DFT (r2SCAN) predicts that a Zn atom (bonded to 4 O at 1.87 to 1.98 Å) in amorphous In-Ga-Zn oxide (In:Ga:Zn = 3:1:1) (defect-free, quenched sample 8) (remark: such values missed their lab check; a learned potential made the glass) has a ⁶⁷Zn quadrupole coupling constant (C_Q) of -14.7 MHz and an asymmetry parameter of the nuclear quadrupole interaction of 0.50.
DFT (r2SCAN) predicts that a Zn atom (neighbours O at 1.91, 1.95 and 2.02 Å; H at 1.78 Å; nearest metal Zn at 2.95 Å; 1.78 Å from the defect) at an O vacancy holding two H (charge 0; as two H on metals; the missing O was bonded to 4 Zn; nearest metals Zn at 1.6 Å, Zn at 2.1 Å, Zn at 2.1 Å, Zn at 2.7 Å and Zn at 3.5 Å) in amorphous gallium-zinc oxide (1:5 Ga:Zn) (remark: such values missed their lab check; a learned potential made the glass; includes a lasting rearrangement of the glass) has a ⁶⁷Zn quadrupole coupling constant (C_Q) of -18.2 MHz and an asymmetry parameter of the nuclear quadrupole interaction of 0.57.
DFT (r2SCAN) predicts that a Zn atom (bonded to 3 O; to 4 O without the defect; 1.64 Å from the defect) at an O vacancy (charge 0; the missing O was bonded to 2 In and 1 Zn; nearest metals In at 1.6 Å, Zn at 1.6 Å, In at 2.1 Å, Zn at 2.9 Å and Zn at 3.2 Å) in amorphous In-Zn oxide (In:Zn = 1:2) (remark: such values missed their lab check; a learned potential made the glass) has a ⁶⁷Zn quadrupole coupling constant (C_Q) of -10.5 MHz and an asymmetry parameter of the nuclear quadrupole interaction of 0.39.
DFT (r2SCAN) predicts that a Zn atom (bonded to 5 O; to 4 O without the defect; 2.70 Å from the defect) at interstitial H (charge -1; as a hydroxyl; nearest metals Zn at 2.4 Å, Zn at 2.4 Å, Zn at 2.7 Å, Zn at 2.7 Å and Zn at 3.0 Å) in amorphous indium-zinc oxide (1:5 In:Zn) (remark: such values missed their lab check; a learned potential made the glass; it may ionize in a larger cell; metals trap two of the electrons, and in HSE06 such forms are almost never as stable as charge +1; includes a lasting rearrangement of the glass; the sign means little, as η is near 1) has a ⁶⁷Zn quadrupole coupling constant (C_Q) of 20.5 MHz and an asymmetry parameter of the nuclear quadrupole interaction of 0.92.
LAK on r²SCAN geometries predicts that a Zn atom (bonded to 5 O; 3.57 Å from the defect) at an O vacancy holding one H (charge -1; as H on metal; the missing O was bonded to 3 In and 1 Zn; nearest metals In at 2.1 Å, In at 2.1 Å, In at 2.4 Å, Zn at 2.4 Å and Zn at 3.0 Å) in amorphous InGaZnO4 (a-InGaZnO4) (remark: such values missed their lab check; a learned potential made the glass; it may ionize in a larger cell; metals trap two of the electrons, and in HSE06 such forms are almost never as stable as charge +1) has a ⁶⁷Zn quadrupole coupling constant (C_Q) of 28.5 MHz.
DFT (r2SCAN) gives a Zn atom (neighbours O at 1.94, 1.97, 1.98 and 2.00 Å; nearest metal Ga at 3.00 Å; 2.6 Å from the defect) at interstitial H (charge +1; as a hydroxyl; nearest metals Ga at 2.5 Å, Ga at 2.5 Å, Zn at 2.6 Å, In at 2.7 Å and In at 2.7 Å) in amorphous InGaZnO_x (In/Ga/Zn molar ratio 2/1/2) (remark: such values missed their lab check; a learned potential made the glass; includes a lasting rearrangement of the glass) a ⁶⁷Zn quadrupole coupling constant (C_Q) of 23.9 MHz and an asymmetry parameter of the nuclear quadrupole interaction of 0.21.
LAK on r²SCAN geometries gives a Zn atom (bonded to 4 O; 2.90 Å from the defect) at an O vacancy holding two H (charge +2; as one H on metal and a hydroxyl; the missing O was bonded to 2 Ga and 1 Zn; nearest metals Ga at 1.5 Å, Zn at 2.4 Å, Ga at 2.5 Å, Zn at 3.1 Å and Zn at 3.3 Å) in amorphous gallium-zinc oxide (1:1 Ga:Zn) (remark: such values missed their lab check; a learned potential made the glass) a ⁶⁷Zn quadrupole coupling constant (C_Q) of 21.3 MHz.
DFT (r2SCAN) gives a Zn atom (bonded to 4 O; 2.42 Å from the defect) at interstitial H (charge -1; as a hydroxyl; nearest metals Zn at 2.4 Å, Zn at 2.4 Å, Zn at 2.7 Å, Zn at 2.9 Å and Ga at 3.3 Å) in amorphous gallium-zinc oxide (1:2 Ga:Zn) (remark: such values missed their lab check; a learned potential made the glass; metals trap two of the electrons, and in HSE06 such forms are almost never as stable as charge +1; includes a lasting rearrangement of the glass) a ⁶⁷Zn quadrupole coupling constant (C_Q) of 16.9 MHz and an asymmetry parameter of the nuclear quadrupole interaction of 0.27.
DFT (r2SCAN) gives a Zn atom (bonded to 4 O at 1.88 to 2.05 Å) in amorphous In-Ga-Zn oxide (In:Ga:Zn = 4:1:1) (defect-free, quenched sample 7) (remark: such values missed their lab check; a learned potential made the glass) a ⁶⁷Zn quadrupole coupling constant (C_Q) of 21.5 MHz and an asymmetry parameter of the nuclear quadrupole interaction of 0.39.
LAK on r²SCAN geometries gives a Zn atom (bonded to 4 O; to 5 O without the defect; 2.46 Å from the defect) at an O vacancy (charge +2; the missing O was bonded to 2 In and 2 Zn; nearest metals In at 2.2 Å, Zn at 2.3 Å, Zn at 2.5 Å, In at 2.7 Å and Zn at 2.9 Å) in amorphous In-Zn oxide (In:Zn = 1:1) (remark: such values missed their lab check; a learned potential made the glass; includes a lasting rearrangement of the glass) a ⁶⁷Zn quadrupole coupling constant (C_Q) of 41.6 MHz.
DFT (r2SCAN) predicts that a Zn atom (bonded to 5 O; to 4 O without the defect; 3.70 Å from the defect) at an O vacancy holding one H (charge +1; as H on metal; the missing O was bonded to 2 Ga and 1 Zn; nearest metals Ga at 1.8 Å, Zn at 2.0 Å, Ga at 2.8 Å, Zn at 3.3 Å and Ga at 3.5 Å) in amorphous In-Ga-Zn oxide (In:Ga:Zn = 1:3:2) (remark: such values missed their lab check; a learned potential made the glass; includes a lasting rearrangement of the glass) has a ⁶⁷Zn quadrupole coupling constant (C_Q) of -19.4 MHz and an asymmetry parameter of the nuclear quadrupole interaction of 0.47.
HSE06 on r²SCAN geometries predicts that a Zn atom (bonded to 5 O; to 4 O without the defect; 2.98 Å from the defect) at an O vacancy with one H 3.7 Å away (charge +1; as H on metal; the missing O was bonded to 3 In and 1 Zn; the metals nearest to the vacant site are Zn at 1.6 Å, In at 2.1 Å, In at 2.6 Å, Zn at 3.0 Å and In at 3.0 Å) in amorphous InGaZnO_x (In/Ga/Zn molar ratio 5/1/3) (remark: such values missed their lab check; a learned potential made the glass) has a ⁶⁷Zn quadrupole coupling constant (C_Q) of 16.8 MHz.